Computed values

GeSeTe (space group #5), V_Se^× defect, 36-atom supercell by DFT-PBEsol -> avg. 1NN radial relaxation around the defect (+ outward, − inward) -0.465 Å, maximum atomic displacement in the host lattice 0.570 Å
TlRbCsCl5 (space group #44) by TASK -> computed band gap Eg 3.2 eV
MnV2Ti2 (space group #139), (110)-oriented surface, 4.3 Å thick layer by DFT-PBEsol -> electronic DOS in a window of about ±0.2 eV centered on the Fermi energy 1.388 states/eV per atom, spin polarization around the Fermi energy -3.79 %, maximum local spin moment 1.605 Bohr magnetons
NbAlLu2O7 (space group #8) by RS-DDH -> computed largest energy gap near the Fermi level 6.954 eV, computed E_gap (HOMO-LUMO) 6.954 eV
LaOH (space group #166) by hybrid DFT (HSE06) -> lattice parameter along the a axis 4.027 Å, length of lattice vector c 20.01 Å
B3N2P (space group I-4m2) by hybrid DFT (HSE06) -> CBM effective mass 0.41 m_0
Sc5S2 (space group C2/c), (001) surface, 12.4 Å film by HISS -> computed band gap Eg 0.0 eV
As5P (space group #39), Te_P defect, substituted fraction x = 1/6 by rev-vdW-DF2 -> lattice parameter along the a axis 13.00 Å, b 3.733 Å, length of lattice vector c 11.06 Å, average nearest-neighbor distance at the 3-coordinate dopant site 2.743 Å, change in average atomic volume 0.739 %
Zn4RuLa2 (space group #129) by PET-OMat-S (machine-learned potential) (remark: without LO-TO splitting) -> maximum zone-center phonon frequency (no LO-TO splitting) 207 cm-1
Al5Ni2Ta (space group #139), (100)-oriented surface, 9.8 Å thick layer by DFT (r2SCAN) -> electronic DOS in a window of about ±0.2 eV centered on the Fermi energy 0.325 states/eV per atom
Pt5Ir4 (space group #139), V_Pt^× defect (next to 4 Ir and 8 Pt), Ir-rich environment, 27 atoms per supercell by DFT (r2SCAN) -> energy of formation 1.0 eV
BiAgCa (space group #36), Cd_Ag defect, substituted fraction x = 1/8 by DFT (r2SCAN) -> substitution energy 0.7 eV
BiAuSr2O6 (space group #12), Pb_Sr defect, substituted fraction x = 1/10 by DFT (r2SCAN) -> lattice parameter along the a axis 11.38 Å, b 5.587 Å, length of lattice vector c 5.140 Å, average nearest-neighbor distance at the 5-coordinate dopant site 2.537 Å, change in average atomic volume 0.141 %
RbCl2 (space group #139), Ar_i^× defect, Rb-rich environment, 30 atoms per supercell by WC (remark: doubtful: it includes the strain energy of another functional's geometry) -> energy of formation 0.3 eV
Co4HfGe6 (space group #121), (001)-oriented surface, 12.8 Å thick layer by HSE03 (remark: doubtful: it includes the strain energy of another functional's geometry) -> surface energy σ 1.4 J/m²
VTi6Sb2 (space group #189), v_Sb^× defect, 27-atom supercell, elemental reference states by r2SCAN+D3(BJ) -> energy of formation 3.9 eV
BaLaZn4 (space group P6/mmm) by DFT (LDA) (remark: doubtful: it includes the strain energy of another functional's geometry) -> formation energy per atom -0.2 eV/atom
cesium diiodobromide (CsI2Br) (space group #62) by r2SCAN+D4 -> average volume per atom 44 Å³ per atom
ordered CaSe0.8Te0.2 (space group #87) by hybrid DFT (HSE06) -> computed band gap Eg 2.8 eV
Sr2Au4AgGa3 (space group C222), neutral Ag-on-Au antisite (site 1 of 3), 30-atom cell by HSE03 -> electronic DOS in a window of about ±0.4 eV centered on the Fermi energy 0.380 states/eV per atom
PtRh4Ti5 (space group #123), (110)-oriented surface, 6.1 Å thick layer by DFT (r2SCAN) -> surface energy σ 2.0 J/m²
6H-Ta2SrBa3O9, S_O defect (5-fold site), substituted fraction x = 1/18 by hybrid DFT (HSE06) -> average nearest-neighbor distance at the 2-coordinate dopant site 2.664 Å, change in average atomic volume 1.668 %
AlNi2Hf2Sb (space group #43), Nb_Hf defect, substituted fraction x = 1/8 by DFT (r2SCAN) -> substitution energy 1.2 eV
ScAlGe (space group I4/mmm), Pb substituting for Ge, 1 in 10 by BEEF-vdW (remark: doubtful: it includes the strain energy of another functional's geometry) -> substitution energy 1.5 eV